The (100) surface of AgSbS (space group Pnma) (12.3 Å film) was studied in HSE06 hybrid DFT, where its mean distance to the closest neighbouring atom equals 2.450 Å, its slab thickness between the outermost nuclei equals 10.52 Å and its minimum atomic pair distance r_min equals 2.407 Å. Within r2SCAN meta-GGA, the (010) surface of HfNbCoSi2 (space group C2/m) (7.6 Å film) is found to have a mean distance to the closest neighbouring atom of 2.385 Å, a slab thickness between the outermost nuclei of 6.186 Å and a minimum atomic pair distance r_min of 2.150 Å. the rhombohedral CdGaSbSe(11-20) surface (space group #160) (6.5 Å thick layer) was studied in HSE06 hybrid DFT, where its mean distance to the closest neighbouring atom equals 2.539 Å, its slab thickness between the outermost nuclei equals 4.896 Å and its minimum atomic pair distance r_min equals 2.392 Å. the orthorhombic Pd2PtSn2(100) surface (space group #36) (4.3 Å thick layer) was studied in r2SCAN meta-GGA, where its mean distance to the closest neighbouring atom equals 2.719 Å, its slab thickness between the outermost nuclei equals 3.731 Å and its minimum atomic pair distance r_min equals 2.697 Å. The (100) surface of Ag2Al (space group P4/nmm) (5.7 Å film) was studied in r2SCAN meta-GGA, where its mean distance to the closest neighbouring atom equals 2.774 Å, its slab thickness between the outermost nuclei equals 4.815 Å and its minimum atomic pair distance r_min equals 2.712 Å. the monoclinic MgV2Se4(010) surface (space group #12) (8.5 Å thick layer) was studied in DFT (PBEsol), where its mean distance to the closest neighbouring atom equals 2.416 Å, its slab thickness between the outermost nuclei equals 7.472 Å and its minimum atomic pair distance r_min equals 2.307 Å. Within DFT (PBEsol), the trigonal CoNiCu2(11-20) surface (space group #156) (5.0 Å thick layer) is found to have a mean distance to the closest neighbouring atom of 2.374 Å, a slab thickness between the outermost nuclei of 3.629 Å and a minimum atomic pair distance r_min of 2.317 Å. The (010) surface of monoclinic terbium tantalate (TbTaO4) (space group #15) (10.9 Å thick layer) was studied in DFT (PBEsol), where its mean distance to the closest neighbouring atom equals 1.936 Å, its slab thickness between the outermost nuclei equals 10.16 Å and its minimum atomic pair distance r_min equals 1.841 Å. Within r2SCAN meta-GGA, the orthorhombic CsRbAuP(010) surface (space group #40) (15.2 Å thick layer) is found to have a mean distance to the closest neighbouring atom of 2.885 Å, a slab thickness between the outermost nuclei of 16.24 Å and a minimum atomic pair distance r_min of 2.346 Å. Within r2SCAN meta-GGA, the trigonal Ta2V2CN3(11-20) surface (space group #156) (6.2 Å thick layer) is found to have a mean distance to the closest neighbouring atom of 1.917 Å, a slab thickness between the outermost nuclei of 4.833 Å and a minimum atomic pair distance r_min of 1.745 Å. the cubic TiRhCuSn(110) surface (space group #216) (8.8 Å thick layer) was studied in r2SCAN meta-GGA, where its mean distance to the closest neighbouring atom equals 2.583 Å, its slab thickness between the outermost nuclei equals 7.626 Å and its minimum atomic pair distance r_min equals 2.548 Å. Within r2SCAN meta-GGA, the tetragonal MgIrGe(100) surface (space group #129) (10.2 Å thick layer) is found to have a mean distance to the closest neighbouring atom of 2.527 Å, a slab thickness between the outermost nuclei of 9.121 Å and a minimum atomic pair distance r_min of 2.390 Å. The (10-10) surface of HfAuAl (space group P-62m) (17.5 Å film) was studied in r2SCAN meta-GGA, where its mean distance to the closest neighbouring atom equals 2.665 Å, its slab thickness between the outermost nuclei equals 16.12 Å and its minimum atomic pair distance r_min equals 2.579 Å. Within HSE06 hybrid DFT, the (100) surface of RhAsTe (space group Pca21) (9.2 Å film) is found to have a mean distance to the closest neighbouring atom of 2.460 Å, a slab thickness between the outermost nuclei of 7.673 Å and a minimum atomic pair distance r_min of 2.366 Å. the monoclinic SrLaAgSe3(100) surface (space group #11) (22.9 Å thick layer) was studied in HSE06 hybrid DFT, where its mean distance to the closest neighbouring atom equals 2.832 Å, its slab thickness between the outermost nuclei equals 22.40 Å and its minimum atomic pair distance r_min equals 2.634 Å. Within r2SCAN+D3(BJ), a freestanding sheet of monoclinic ZrMo2Se4Te2 (space group #8) (2 layers thick) is found to have a mean distance to the closest neighbouring atom of 2.599 Å, a z_max − z_min of the atomic positions of 10.43 Å and an average spacing between adjacent layers of 6.735 Å. the monoclinic LaCoAl(100) surface (space group #14) (9.4 Å thick layer) was studied in r2SCAN meta-GGA, where its mean distance to the closest neighbouring atom equals 2.305 Å, its slab thickness between the outermost nuclei equals 7.628 Å and its minimum atomic pair distance r_min equals 2.223 Å. Within r2SCAN meta-GGA, the tetragonal FeCo4(100) surface (space group #87) (9.4 Å thick layer) is found to have a mean distance to the closest neighbouring atom of 2.387 Å, a slab thickness between the outermost nuclei of 8.533 Å and a minimum atomic pair distance r_min of 2.339 Å. the hexagonal Ti4Co3(0001) surface (space group #176) (10.5 Å thick layer) was studied in r2SCAN meta-GGA, where its mean distance to the closest neighbouring atom equals 2.344 Å, its slab thickness between the outermost nuclei equals 8.791 Å and its minimum atomic pair distance r_min equals 2.313 Å. Within r2SCAN meta-GGA, the tetragonal RuNi2Cu2Al5(110) surface (space group #123) (6.3 Å thick layer) is found to have a mean distance to the closest neighbouring atom of 2.489 Å, a slab thickness between the outermost nuclei of 4.312 Å and a minimum atomic pair distance r_min of 2.379 Å. Within r2SCAN meta-GGA, the monoclinic ZrTiGeSi3(100) surface (space group #5) (4.3 Å thick layer) is found to have a mean distance to the closest neighbouring atom of 2.485 Å, a slab thickness between the outermost nuclei of 2.398 Å and a minimum atomic pair distance r_min of 2.411 Å. Within r2SCAN meta-GGA, the hexagonal LaRhIn(10-10) surface (space group #189) (13.1 Å thick layer) is found to have a mean distance to the closest neighbouring atom of 2.857 Å, a slab thickness between the outermost nuclei of 11.71 Å and a minimum atomic pair distance r_min of 2.744 Å. Within r2SCAN meta-GGA, the (101) surface of V8Sn (space group I4/mmm) (5.8 Å film) is found to have a mean distance to the closest neighbouring atom of 2.410 Å, a slab thickness between the outermost nuclei of 4.283 Å and a minimum atomic pair distance r_min of 2.290 Å. Within r2SCAN meta-GGA, the monoclinic Pt2Cu5(001) surface (space group #15) (13.6 Å thick layer) is found to have a mean distance to the closest neighbouring atom of 2.527 Å, a slab thickness between the outermost nuclei of 12.84 Å and a minimum atomic pair distance r_min of 2.487 Å. the orthorhombic Sc3P2(010) surface (space group #62) (5.6 Å thick layer) was studied in r2SCAN meta-GGA, where its mean distance to the closest neighbouring atom equals 2.607 Å, its slab thickness between the outermost nuclei equals 3.953 Å and its minimum atomic pair distance r_min equals 2.579 Å. Within r2SCAN meta-GGA, the tetragonal HfNbSn(100) surface (space group #139) (8.0 Å thick layer) is found to have a mean distance to the closest neighbouring atom of 2.871 Å, a slab thickness between the outermost nuclei of 6.952 Å and a minimum atomic pair distance r_min of 2.740 Å. The (100) surface of MoRuAl4 (space group Cmmm) (9.0 Å film) was studied in r2SCAN meta-GGA, where its mean distance to the closest neighbouring atom equals 2.600 Å, its slab thickness between the outermost nuclei equals 6.976 Å and its minimum atomic pair distance r_min equals 2.509 Å. Within HSE06 hybrid DFT, the rhombohedral ZnAlPS(11-20) surface (space group #160) (13.4 Å thick layer) is found to have a mean distance to the closest neighbouring atom of 2.308 Å, a slab thickness between the outermost nuclei of 12.01 Å and a minimum atomic pair distance r_min of 2.227 Å. Within r2SCAN meta-GGA, the orthorhombic ScNiAl2(001) surface (space group #63) (13.3 Å thick layer) is found to have a mean distance to the closest neighbouring atom of 2.458 Å, a slab thickness between the outermost nuclei of 12.45 Å and a minimum atomic pair distance r_min of 2.376 Å. the monoclinic YScO4(010) surface (space group #8) (5.3 Å thick layer) was studied in HSE06 hybrid DFT, where its mean distance to the closest neighbouring atom equals 1.865 Å, its slab thickness between the outermost nuclei equals 3.721 Å and its minimum atomic pair distance r_min equals 1.425 Å. Within r2SCAN meta-GGA, the tetragonal Nb2Mo(001) surface (space group #139) (14.6 Å thick layer) is found to have a mean distance to the closest neighbouring atom of 2.748 Å, a slab thickness between the outermost nuclei of 12.83 Å and a minimum atomic pair distance r_min of 2.705 Å. A freestanding sheet of hexagonal InGaS2 (space group #186) (3 layers thick) was studied in r2SCAN+D3(BJ), where its mean distance to the closest neighbouring atom equals 2.428 Å, its z_max − z_min of the atomic positions equals 20.92 Å and its average spacing between adjacent layers equals 8.013 Å.